## C3H9ClOPdS (P21/c)
r2SCAN+rVV10 results
energy above hull (E_hull): 192 meV atom⁻¹
cohesive energy: 3.78 eV atom⁻¹
density: 2.34 g/cc